Simulation summary

Within PBE, NaAlAsI (Fmmm) (+0.5% equibiaxial strain in (010)) is found to have a longest distance from Na to its first shell of neighbours of 3.533 Å and a strain normal to the (010) plane of -0.213 %. Within LDA, MnFe2PtNi8 (Pmmm) (remark: doubtful) is found to have a density of states within about 0.4 eV of the Fermi level of 1.014 states/eV per atom. Sr₂CaV₂O₆ (Imm2) was studied in r2SCAN, where its magnetic moment equals 0.36 μB/atom. Within PET-OMAD-S+D3(BJ) (machine-learned potential), WMoS₄ (P6̄m2) ([0001] axis strained uniaxially by +0.5%) is found to have a lowest optical phonon at the zone centre (negative if imaginary) of 36.12 cm⁻¹. Pb₃Zr₂TiO₉ (Amm2) was studied in LAK (remark: doubtful: it includes the strain energy of another functional's geometry), where its formation energy equals -2.76 eV/atom. TiWO₅ (I4mm) (using the HfWO₅ cell parameters) was studied in PBE, where its mean distance to the nearest neighbour equals 1.903 Å and its mean distance from the Ti site to its 5 nearest neighbours equals 1.983 Å. Within HSE06, NaCl-type tin(II) telluride is found to have a calculated band gap of 0.26 eV. When it is measured, the band gap is 0.18 eV (NaCl type, 300 K). Zn2NbVO7 (Ima2) was studied in PBE+U, where its magnetic moment equals 0.00 μB/atom. PbHg₃Zn₂S₆ (P3m1) was studied in PBE, where its density equals 6.072 g/cm³, its mean distance to the nearest neighbour equals 2.502 Å, its lattice constant a equals 4.108 Å, its lattice constant c equals 21.18 Å and its mean distance from the Pb site to its 4 nearest neighbours equals 2.838 Å. Within PBE0@PBE, KAlGeO4 (P31c) is found to have a calculated band gap of 6.47 eV. ScBi₂FeO₆ (R3) (+2% equibiaxial strain in (0001)) was studied in PBE, where its magnetic moment equals 0.50 μB/atom. SrMgS2 (R-3m) was studied in revPBE, where its hole mass (harmonic mean over directions) equals 0.490 m_e. Within GW (G0W0 from PBE), MgSiNSb (P3m1) is found to have a calculated band gap of 0.80 eV. Within MACE-MPA-0 (machine-learned potential), YGa₂AlAs₄ (Pm) is found to have a shear modulus (Hill average) of 8.13 GPa and a Young's modulus (Hill average) of 23.27 GPa. europium(II) carbonate (R3m) (at 12 GPa) was studied in HSE06, where its calculated band gap equals 2.29 eV. Within PBE, PtNi₃Si₄ (R3) (-4.5% equibiaxial strain in (0001)) is found to have a density of states within about 0.2 eV of the Fermi level of 0.461 states/eV per atom, an energy relative to the unstrained cell of 32.35 meV/atom and a mean in-plane stress, positive in tension of -8.840 GPa.